Calculated properties

Crystal & Space group & Method & Result \\
\hline
SrZnInSi$_{2}$ & Imm2 & PET-OMAD-S (machine-learned potential) & Voigt–Reuss–Hill shear modulus 25.51 GPa; VRH Young's modulus 66.97 GPa; VRH Poisson's ratio 0.312; longitudinal sound velocity v$_{l}$ (polycrystalline) 4.285 km/s; polycrystalline shear wave velocity 2.237 km/s; θ$_{D}$ from elastic constants 269.6 K \\
tetragonal CuRb$_2$KO$_2$ & I4/mmm & SevenNet-l3i5 (machine-learned potential) & Voigt–Reuss–Hill shear modulus 8.36 GPa; VRH Young's modulus 22.95 GPa; elastic stiffness constant C$_{11}$ 47.75 GPa; elastic stiffness constant C$_{12}$ 11.83 GPa; elastic stiffness constant C$_{13}$ 20.65 GPa; elastic stiffness constant C$_{33}$ 78.48 GPa \\
RuCuAl2 & R3m & PET-OMat-S (machine-learned potential) & Voigt–Reuss–Hill shear modulus 61.05 GPa; VRH Young's modulus 158.6 GPa; elastic stiffness constant C$_{11}$ 202.7 GPa; elastic stiffness constant C$_{12}$ 89.46 GPa; elastic stiffness constant C$_{13}$ 86.77 GPa; elastic stiffness constant C$_{33}$ 260.2 GPa \\
Hf$_{4}$CN$_{3}$ & Pmmm & PET-OMat-S (machine-learned potential) & Voigt–Reuss–Hill shear modulus 153.5 GPa; VRH Young's modulus 382.6 GPa; VRH Poisson's ratio 0.246; longitudinal sound velocity v$_{l}$ (polycrystalline) 5.831 km/s; polycrystalline shear wave velocity 3.384 km/s; θ$_{D}$ from elastic constants 489.8 K \\